Computed values

| formula | symmetry | case | theory | volume [Å³ per atom] |
|---|---|---|---|---|
| CaSr3S4 | P4/mmm | (100) plane strained biaxially by -1.5% | DFT-LDA | 24.5 |
| MgCd3S2Se2 | R3m | - | AM05 | 26.2 |